hexagonal WTiC2 in #187
functional: DFT-r2SCAN
mean atomic volume: 11 Å3/atom

A15 IrNb3
functional: PET-OMAD-S (machine-learned potential)
remark: without LO-TO splitting
highest-frequency Γ mode without LO–TO splitting: 276 cm^-1

GeC in R-3m, -2.4% biaxial strain in the (0001) plane
functional: DFT-PBEsol
elastic constant C44: 87.44 GPa
E(ε) − E(0): 21.24 meV atom⁻¹
mean in-plane normal stress in the tension-positive convention: -12.00 GPa
Poisson's ratio (Voigt–Reuss–Hill average): 0.226
speed of sound (longitudinal, polycrystalline): 7.867 km s⁻¹
transverse wave speed cT in a polycrystalline solid: 4.682 km s⁻¹

Sn2O in P-3m1
functional: DFT-r2SCAN
mean atomic volume: 20 Å3/atom